Crystal & Symmetry & System & Method & Remark & Calculated VBM–CBM gap [eV] & measured \\
\hline
orthorhombic SnGeO$_{4}$ & Cmmm, no. 65 & - & LDA & - & 1.23 & - \\
cubic NbIrTiAl & F$\bar{4}$3m, no. 216 & - & HSE06 & not the ground state & 0.00 & - \\
rhombohedral Hg$_{2}$Cd$_{3}$S$_{2}$Te$_{3}$ & R3m, no. 160 & - & r²SCAN & - & 0.00 & - \\
paraelectric BaAl$_{2}$O$_{4}$ & - & - & B3LYP+SOC & - & 5.89 & BaAl2O4 (P63): band gap 5.8 eV (approximate) \\
AlIn3N2PAs & P1 & - & optB88-vdW & doubtful: the gap is so narrow that the bands may be crossed or inverted & 0.10 & - \\
tetragonal Cd$_{3}$Se$_{2}$Te & I$\bar{4}$m2, no. 119 & - & revPBE0 & - & 1.97 & - \\
trigonal Al$_{4}$P$_{2}$AsSb & P3m1, no. 156 & - & M11-L & - & 1.16 & - \\
trigonal BaGe$_{2}$Te$_{3}$ & P$\bar{3}$m1, no. 164 & - & HSE06 & - & 1.54 & - \\
NaLuPo2 & R-3m & - & GGA-PBEsol & - & 0.86 & - \\
tetragonal SrRhGa & P4/nmm, no. 129 & - & HSE06 & - & 0.00 & - \\
rhombohedral Ga$_{2}$PSb & R3m, no. 160 & ε$_{biax}$ = -1.2% in the (0001) plane & LDA & - & 0.00 & - \\
orthorhombic AgCd$_{2}$InSe$_{2}$S$_{2}$ & Fmm2, no. 42 & lattice parameters set to NaCd$_{2}$InSe$_{2}$S$_{2}$ values & r²SCAN & - & 0.80 & - \\